Compound & Case & Functional & Remark & Computed mean energy of the minority-spin P p level in the gap relative to the VBM [eV] & Computed bottom of the P p in-gap level in the minority-spin channel, referenced to the valence band maximum [eV] & Computed upper band edge of the in-gap P p level (minority spin) above the VB edge [eV] & Filling of the minority-spin phosphorus p level in the gap [%] & Fraction of the minority-spin P p in-gap state localized on P [%] \\
\hline
HfS2 (P-3m1) with P on 2.08% of the S sites (6.2×10²⁰ cm⁻³) & bulk layered structure, periodically repeated neutral impurities, r2SCAN+rVV10 lattice of the pure host, spin-orbit coupling not included & r2SCAN on r2SCAN+rVV10 geometries & not checked against measurements; the valence band edge is ill-defined & 0.50 & 0.43 & 0.56 & 0.0 & 33 \\